alpha-Al2O3 (R-3c), Ca on Al's site next to a vacancy of O, charge 0, spin 1/2, about C1 symmetry, nucleus: Ca with 5 O at 2.09 to 2.44 Å, part of the defect, 3.03 Å from the atom with the most spin by DD-PBE0 on HSE06 geometries -> ⁴³Ca nuclear quadrupole coupling constant -4.61 MHz, local spin population from Voronoi analysis 0.185 electrons
wurtzite aluminum nitride, pair made of a substitutional Ca impurity at the Al site and a substitutional Ga impurity at the Al site (Ca<sub>Al</sub>–Ga<sub>Al</sub>), charge +1, spin 1, about C1 symmetry, nucleus: Ca with 5 N at 2.16 to 2.86 Å, part of the defect, 2.22 Å from the atom with the most spin by HSE06 (remark: the sign means little, as η is near 1) -> ⁴³Ca nuclear quadrupole coupling constant -3.86 MHz, nuclear quadrupole coupling asymmetry η 0.94
wurtzite gallium nitride, pair made of a substitutional Ca impurity at the Ga site and a substitutional Si impurity at the Ga site (Ca<sub>Ga</sub>–Si<sub>Ga</sub>), charge +1, spin 1/2, about C1 symmetry, nucleus: Ca with 4 N at 2.20 to 2.26 Å, part of the defect, 2.26 Å from the atom with the most spin by HSE06 -> ⁴³Ca nuclear quadrupole coupling constant -2.75 MHz, nuclear quadrupole coupling asymmetry η 0.32, local spin population from Voronoi analysis 0.043 electrons, integrated s spin density inside the atomic PAW sphere 0.005 electrons, integrated p spin density inside the atomic PAW sphere 0.011 electrons, d-projected spin magnetization within the atom's PAW sphere 0.027 electrons
monoclinic hafnium oxide, pair made of a substitutional Ca impurity at the Hf site and a substitutional N impurity at the O site (Ca<sub>Hf</sub>–N<sub>O</sub>), charge 0, spin 1/2, on the O site with 3 Hf at a mean 2.08 Å, about C1 symmetry, nucleus: Ca with 6 O at 2.18 to 2.38 Å and 1 N at 2.43 Å, part of the defect, 2.43 Å from the atom with the most spin by HSE06 -> ⁴³Ca nuclear quadrupole coupling constant -3.90 MHz, nuclear quadrupole coupling asymmetry η 0.32, local spin population from Voronoi analysis 0.026 electrons, integrated p spin density inside the atomic PAW sphere 0.002 electrons, d-projected spin magnetization within the atom's PAW sphere 0.015 electrons